The reaction N-SiH2(NEt2)* + H → N-SiH(NEt2)* + H2 (hydrogen abstraction by a radical; following N-H* + SiH2(NEt2)2 → N-SiH2(NEt2)* + HNEt2; the grafted Si is bonded to one NH of the surface) on NH2/NH-terminated β-Si3N4(0001) (6.0 and 6.0 nm⁻², respectively) (1.50 nm² supercell) was studied in r2SCAN+rVV10, where its ZPE contribution to ΔE_rxn (separated products relative to separated reactants) equals 0.02 eV.

Within r2SCAN+rVV10, the reaction SiCl2(g) → SiCl2* (addition to dangling bonds; the Si atom bridges the two sites) at two neighbouring rebonded atoms at a step's foot (bare Si and bare Si) on otherwise hydrogen-covered silicon (001)-(2×1) surface with SB steps in the rebonded configuration (4.73 nm² surface cell) is found to have a difference in zero-point energy between the product and the separated reactants (product minus reactants) of 0.06 eV.

Within r2SCAN+rVV10, the reaction Si-OH + H2O → Si-OH + H2O of one molecule with one Si-OH bond in amorphous Si36O75H6 cell representing SiO2 with one OH per six silicon atoms (single site chosen for low TS energy, bond length: 1.61 Å, attacked Si coordination: 4 O, leaving O coordination: 1 H + 1 Si, bond angle at that O: 120°) (remark: the glass is a bond-switching model; an exchange, so it measures only a rearrangement of the glass) is found to have a ZPE-corrected minus uncorrected reaction energy (relative to the free gas and the empty glass, by-product released to the gas phase) of 0.00 eV.

The reaction SiH3* → SiH2* + H* (decomposition of an adsorbed fragment; the group's H moves to a surface Si atom that is three or more bonds from its site, and its Si atom bonds to a surface Ge atom that is two bonds from its site) at the two atoms of one dimer (Si-SiH3 and Si-H) on otherwise clean Si(001)-(2×1) with one Ge substituent in the nearest equivalent top site unbonded to the site (2.36 nm² surface cell) was studied in r2SCAN+rVV10, where its difference in zero-point energy between products and reactants (products minus reactants) equals 0.01 eV.

The etch step *AlF + *F → AlF2(g) (the Al is an adatom, and takes F from the terrace) on Al(111) with 0.9×10¹⁴ cm⁻² F adsorbed on the terrace (1.10 nm² surface cell) was studied in r2SCAN+rVV10 (remark: the initial surface has a lower form; the open-shell product is less sure), where its ΔE_ZPE for the reaction to the separated products equals -0.02 eV.

Within r2SCAN+rVV10, the reaction O-H* + SiMe2(NMe2)2 → O-SiMe2(NMe2)* + HNMe2 (first ligand exchange) on hydroxylated monoclinic HfO2(-111) with 2.3×10¹⁴ cm⁻² terminal and 2.3×10¹⁴ cm⁻² bridging OH groups (1.31 nm² surface cell) (remark: other bonds change too) is found to have a ZPE(separated products) − ZPE(separated reactants) of 0.04 eV.

The etch step *WO2F + *F → WO2F2(g) (the W is an adatom, and takes F from the terrace) on W(110) with 3.5 F per nm² on its terrace (1.13 nm² cell) was studied in r2SCAN+rVV10 (remark: other bonds change too), where its ΔE_ZPE for the reaction to the separated products equals -0.01 eV.

The etch step HBr(g) → Br (on 1 Ti) + H (on 1 O) (HBr splitting its H-Br bond, starting over Ti and O) on bare (001) face of tetragonal-phase SrTiO3, terminated by a TiO2 plane (1.21 nm² surface cell) was studied in r2SCAN+rVV10, where its reaction ZPE change, ΔZPE_rxn (product minus separated reactants) equals 0.17 eV.

Within r2SCAN+rVV10, the reaction Ti-O + H2O → Ti-OH + H-O of one molecule with one Ti-O bond in amorphous TiO2 network (at a typical Ti–O–Ti linkage of 155°, breaking bond 1.77 Å, target Ti bonded to 6 O, leaving O to 2 Ti) (remark: a learned potential made the glass; other bonds change too; the attacked bond doesn't fully break) is found to have a ΔE_ZPE for the reaction (starting from the free gas and the empty glass) of 0.13 eV.

Within r2SCAN+rVV10, the reaction SiCl2(g) → SiCl2* (addition to dangling bonds; the Si atom bridges the two sites) at an atom of a step's edge and the lower terrace's nearest (bare C and bare Si) on otherwise H-passivated 4H-SiC(0001) surface with bilayer-high steps (2.62 nm² surface cell) is found to have a difference in zero-point energy between the product and the separated reactants (product minus reactants) of 0.08 eV.

Within r2SCAN+rVV10, the ligand transfer O* + Hhfac → O-H* + hfac*, which hands hfac to a top Zr atom (originally bonded to 6 O) on unmodified (-111) face of monoclinic-phase ZrO2 (1.33 nm² surface cell) is found to have a reaction ZPE change, ΔZPE_rxn (product minus separated reactants) of 0.00 eV.

The reaction BH3(g) → BH2* + H* (dissociative adsorption) at the two atoms of one dimer (bare Ge and bare Ge) on 2×1-reconstructed Ge(001), otherwise Cl-terminated (2.56 nm² surface cell) was studied in r2SCAN+rVV10 (remark: other bonds change too), where its difference in zero-point energy between the product and the separated reactants (product minus reactants) equals 0.07 eV.

Within r2SCAN+rVV10, the reaction SiH4(g) + NH2* → NH(SiH3)* + H2(g) (exchange with a surface group; the molecule's Si atom gives one of its own H atoms to the leaving group, and takes the surface's) at a surface Al atom on otherwise H-terminated AlN(0001) (75% H coverage of the top-layer atoms, H bonded to a neighbouring Al, lateral cell area 1.00 nm²) (remark: the surface rearranged as it relaxed) is found to have a ZPE(separated products) − ZPE(separated reactants) of -0.17 eV.

Within r2SCAN+rVV10, the etch step *Ti + *Cl → TiCl(g) (the Ti is an adatom, and takes Cl from the terrace) on Ti(0001) with 0.8×10¹⁴ cm⁻² Cl adsorbed on the terrace (1.19 nm² surface cell) (remark: r2SCAN+rVV10's magnetism here may be an artefact; the open-shell product is less sure) is found to have a ΔE_ZPE for the reaction to the separated products of -0.04 eV.

Within r2SCAN+rVV10, the etch step (*CH2)(*O)2SiF + H(g) → (*O)2SiF• + *CH3 (H• breaking the Si-C back bond, from the C side; CH2 in place of one of the site's O neighbours) on α-cristobalite SiO2(101) with 4.9 single silanols per nm² (1.63 nm² cell) (remark: the product probably lies well above its usual form) is found to have a reaction ZPE change, ΔZPE_rxn (product minus separated reactants) of 0.25 eV.

Within r2SCAN+rVV10, the etch step NF3(g) → F (on 1 Ti) + NF2 (on 1 Ti) (NF3 breaking its N-F bond) on bare TiC(100) (1.21 nm² cell) (remark: the path was followed in a higher electronic state) is found to have a reaction ZPE change, ΔZPE_rxn (product minus separated reactants) of -0.03 eV.

The reaction 2 As (top layer) → As2(g) + a dimer vacancy (desorption of a group V dimer) at the two atoms of one dimer (bare As and bare As) on clean Si(001)-2×1, strained by −3.0% in its plane, with its top layer of As (2.22 nm² surface cell) was studied in r2SCAN+rVV10 (remark: for the first to leave a perfect terrace), where its ZPE contribution to the reaction energy, taken to the separated products equals -0.09 eV.

The reaction 2 As (top layer) → As2(g) + a dimer vacancy (desorption of a group V dimer) at the two atoms of one dimer (bare As and bare As) on clean GaAs(001)-β2(2×4), strained by +3.0% in its plane (top-dimer site, 2.71 nm² simulation cell) was studied in r2SCAN+rVV10 (remark: for the first to leave a perfect terrace), where its ZPE contribution to the reaction energy, taken to the separated products equals -0.04 eV.

Within r2SCAN+rVV10, the etch step HBr(g) → Br (held as an anion, near the surface but with no covalent bond to it) + H (on 1 O) (HBr splitting its H-Br bond, starting over Ga and O) on amorphous InGaZnO4 with a surface OH concentration of 6.9 × 10¹⁴ cm⁻² (1.16 nm² surface cell) (remark: one patch of a glass that a learned potential made; the surface is metastable, as it has a lower form) is found to have a reaction ZPE change, ΔZPE_rxn (product minus separated reactants) of 0.15 eV.

The ligand transfer O* + SOCl2 → O-SOCl* + Cl*, which hands Cl to a top In atom (originally bonded to 5 O) on In2O3 (bixbyite), (111) surface, no adsorbates (1.78 nm² surface cell) was studied in r2SCAN+rVV10 (remark: the ligand ends on another atom), where its reaction ZPE change, ΔZPE_rxn (product minus separated reactants) equals 0.04 eV.

Within r2SCAN+rVV10, the reaction H* + H* → H2(g) (recombinative desorption) at neighbouring atoms of two dimers in one row (Si-H and Si-H) on otherwise uncovered Si0.25Ge0.75(001)-2×1, commensurate with the silicon lattice at −3.0% strain (2.36 nm² surface cell) (remark: a state with two lone dangling bonds may have a lower, spin-polarized form; one random arrangement of the alloy) is found to have a ZPE contribution to the reaction energy, taken to the separated products of -0.16 eV.

The reaction La-O + H2O → La-OH + H-O of one molecule with one La-O bond in amorphous LaAlO3 network (one bond selected for low TS and product energies, r = 2.22 Å, CN(attacked La) = 6 O, CN(leaving O) = 3 La, angles to the bond at the leaving atom 118° and 127°) was studied in r2SCAN+rVV10 (remark: a learned potential made the glass; other bonds change too; the molecule falls apart with no barrier; the attacked bond doesn't fully break), where its ΔE_ZPE for the reaction (starting from the free gas and the empty glass) equals 0.11 eV.

Within r2SCAN+rVV10, the reaction PH2* → PH* + H* (decomposition of an adsorbed fragment; the group's H moves to a surface Si atom that is two bonds from its site, and its P atom bonds to a surface Si atom that is bonded to its site) at the two atoms of one dimer (Si-PH2 and Si-H) on otherwise clean Si(001)-(2×1) with one P substituent in the nearest equivalent top site unbonded to the site (2.36 nm² surface cell) (remark: a bare dimer is flat rather than buckled in some state; its electronic state is in doubt) is found to have a difference in zero-point energy between products and reactants (products minus reactants) of 0.00 eV.

The etch step COF2(g) → COF (on 1 Ga and 1 N) + F (on 1 Ga) (COF2 breaking its C-F bond) on pristine GaN(10-10) (0.99 nm² surface cell) was studied in r2SCAN+rVV10, where its ΔE_ZPE for forming the product from the separated reactants equals 0.04 eV.

The reaction Al-O + HCl → Al-Cl + H-O of one molecule with one Al-O bond in amorphous Al2O3 (at one 1.76 Å bond picked for a low product, with the attacked Al bonded to 4 O, and the leaving O to 3 Al at angles of 97° and 128° to the bond) was studied in r2SCAN+rVV10 (remark: a learned potential made the glass; other bonds change too; the molecule splits at another bond first; the attacked bond doesn't fully break), where its ΔE_ZPE for the reaction (starting from the free gas and the empty glass) equals 0.14 eV.

The reaction MoCl4* → MoCl3* + Cl* (further dissociation; following MoCl5 → MoCl4* + Cl*; the grafted Mo is bonded to one Ru of the surface) on bare Ru(0001) (1.01 nm² cell) was studied in r2SCAN+rVV10 (remark: other bonds change too), where its difference in zero-point energy between products and reactants (products minus reactants) equals 0.00 eV.

The etch step *ReO + *O → ReO2(g) (the Re is an adatom, and takes O from the terrace) on Re(0001) with 1.0×10¹⁴ cm⁻² O adsorbed on the terrace (1.05 nm² surface cell) was studied in r2SCAN+rVV10 (remark: the open-shell product is less sure), where its ΔE_ZPE for the reaction to the separated products equals -0.04 eV.

Within r2SCAN+rVV10, the reaction Cl(g) + H* → HCl(g) (abstraction by a radical) at a surface Si atom at a step's edge on hydrogen-covered (000-1) face of 4H-SiC with bilayer-high surface steps (2.62 nm² surface cell) (remark: a carrier lies partly on the slab's underside) is found to have a ZPE(separated products) − ZPE(separated reactants) of -0.06 eV.

The etch step *MoCl2 + *Cl → MoCl3(g) (the Mo is an adatom, and takes Cl from the terrace) on Mo(110) with 5.4×10¹⁴ cm⁻² Cl adsorbed on the terrace (1.12 nm² surface cell) was studied in r2SCAN+rVV10 (remark: the open-shell product is less sure), where its ΔE_ZPE for the reaction to the separated products equals -0.04 eV.

Within r2SCAN+rVV10, the reaction Sb (adatom) + P (top layer) → Sb (top layer) + P (adatom) (an adatom's exchange into the top layer) on adsorbate-free InP(110) (1.47 nm² surface cell) is found to have a difference in zero-point energy between products and reactants (products minus reactants) of 0.00 eV.

Within r2SCAN+rVV10, the reaction Si-C + HF → Si-F + H-C of one molecule with one Si-C bond in SiBCN (amorphous, 8 at% H, model formula Si28B24N54C8H10) (scission of a representative 1.96 Å bond, with 3 N and 1 C around the attacked silicon and 1 B and 3 Si around the leaving carbon, whose other bonds lie 80°, 108° and 134° from it) (remark: the glass is a bond-switching model; other bonds change too; this glass's gap and easiest reactions may be those of defects; the molecule splits at another bond first) is found to have a ΔE_ZPE for the reaction (starting from the free gas and the empty glass) of 0.16 eV.

The etch step *NbOCl + *Cl → NbOCl2(g) (the Nb is an adatom, and takes Cl from the terrace) on Nb(110) with 3.3 Cl per nm² on its terrace (1.23 nm² cell) was studied in r2SCAN+rVV10 (remark: the open-shell product is less sure), where its ΔE_ZPE for the reaction to the separated products equals -0.04 eV.